MgCuSb in P63mc, (10-10) surface, 3.7 Å film by PET-OMat-S (machine-learned potential) => specific surface energy 0.69 J m-2
Pt in Fm-3m, (311) surface, 5.9 Å film by r2SCAN+SOC (remark: doubtful: it includes the strain energy of another functional's geometry) => specific surface energy 1.85 J m-2 [measured: Pt (Fm-3m): mean surface energy 2.28 J/m² (solid at melting point)]
MgRh2Al in P4/mmm, #123, (1 1 0) face, thickness t = 6.4 Å by r2SCAN => specific surface energy 2.03 J m-2
CoPt2 in Cmcm, #63, (0 0 1) face, thickness t = 7.6 Å by LDA (remark: doubtful: it includes the strain energy of another functional's geometry) => specific surface energy 2.93 J m-2
tetragonal zircon BiVO4, (1 0 0) face, thickness t = 3.7 Å by PBEsol => specific surface energy 0.38 J m-2
V2Ir3Zn in P4/mmm, #123, (1 0 1) face, thickness t = 10.7 Å by OFR2 (remark: doubtful: it includes the strain energy of another functional's geometry) => specific surface energy 2.64 J m-2
CaHgSn in P63mc, (10-10) surface, 12.5 Å film by PET-OMat-S (machine-learned potential) => specific surface energy 0.76 J m-2
Rh2AgSn4 in R-3m, #166, (10-11) face, thickness t = 10.9 Å by PET-MAD-S 1.6 (machine-learned potential) => specific surface energy 0.85 J m-2
Hf3Si in Pm-3m, #221, (1 1 1) face, thickness t = 4.9 Å by r2SCAN => specific surface energy 1.81 J m-2
SrNiF6 in R-3m, #166, (11-20) face, thickness t = 3.6 Å by PBEsol+U => specific surface energy 0.30 J m-2
HfZr2Ga2 in P4/mbm, #127, (1 0 0) face, thickness t = 10.8 Å by r2SCAN => specific surface energy 2.21 J m-2
BaPdIn in P-62m, (10-10) surface, 13.4 Å film by HSE06 (remark: doubtful: it includes the strain energy of another functional's geometry) => specific surface energy 0.54 J m-2